1. interstitial H in the Si<sub>4</sub>O<sub>5</sub>N<sub>2</sub>/Si(001) interface region, interface 2, 8.2 Å deep in Si, 2 bonded Si neighbours when charged +1, 1 when charged -1: TASK (remark: one site in one model; a metastable level in HSE06; its depth differs with its charge; the same calculation in HSE06 missed its lab check) trap energy E<sub>T</sub> − E<sub>V</sub> for the 0/-1 transition, referenced to the Si valence band 0.65 eV
2. O vacancy near the interface of ZrO<sub>2</sub>/SiO<sub>2</sub> on Si(001), located 0.1 Å into the amorphous ZrO<sub>2</sub> film from interface 3, the second SiO<sub>2</sub>/ZrO<sub>2</sub> interface, bonded to 1 Si atoms and 2 Zr atoms: TASK (remark: one site in one model; a metastable level in HSE06; a lower structure may be missing; the same calculation in HSE06 missed its lab check) trap energy E<sub>T</sub> − E<sub>V</sub> for the +2/+1 transition, referenced to the Si valence band 0.92 eV